Within PET-MAD-S 1.6 (machine-learned potential), GaAlP2 (P-4m2) is found to have a V/N of 20.4 Å³ per atom. Within SevenNet-0 (machine-learned potential), the Sn(Cd) defect (site 2 of 2) in MgCd2Zn3O6 (Cm) (1 of 6 replaced) is found to have a substitution energy E_sub of 0.02 eV. The (110) surface of ZrPtSi (F-43m) (10.8 Å film) was studied in HSE06@PBE (remark: doubtful: the step to a band edge, which was taken from another method's bands, may not hold here), where its calculated electronic band gap equals 0.42 eV. AgCuIn4 (I422) was studied in DFT (PBEsol) (remark: without LO-TO splitting), where its highest Γ-point phonon frequency equals 192 cm-1. Within SevenNet-0+D3(BJ) (machine-learned potential), MgCdZnO3 (Cm) is found to have a bulk modulus B of 116 GPa. The Au(Cd) defect (next to 1 S and 3 Se) in ordered Cd0.5Zn0.5S0.75Se0.25 (P3m1) (1 of 8 replaced) was studied in BLYP (remark: doubtful: the moment doesn't fit the electron count, so bands are partly filled on this k-mesh), where its cell spin magnetic moment equals 0.563 μB and its max. atomic spin moment m_s equals 0.107 μB. Cd substituting for Ga (next to 1 Ga and 3 Te) in a sheet of Ga2TeSe (25% Cd) was studied in LDA (VWN), where its calculated occupied-unoccupied gap equals 0.000 eV. Measurements on Ag (fcc, Fm-3m) find a work function of 4.26 eV. The (11-20) surface of hcp Ag (P63/mmc) (8.8 Å film) was studied in rev-vdW-DF2, where its electron work function equals 4.47 eV. Within DFT (PBEsol), the neutral V(Ru) defect in B2 TiRu (Pm-3m) (32-atom simulation cell) is found to have an average DOS within approximately ±0.4 eV of the Fermi level of 0.384 states/eV per atom. Within PBE+D3(BJ), the (001) rocksalt aluminum arsenide surface (Fm-3m) (10.5 Å thick) is found to have an electron work function of 4.82 eV. A (111) slab of awaruite (Ni3Fe) (6.0 Å thick) was studied in WC, where its average DOS within approximately ±0.2 eV of the Fermi level equals 0.979 states/eV per atom and its max. atomic spin moment m_s equals 2.905 μB. ordered SnPbS0.5SeTe0.5 (Pmmm) was studied in DFT (PBE), where its calculated electronic band gap equals 0.00 eV.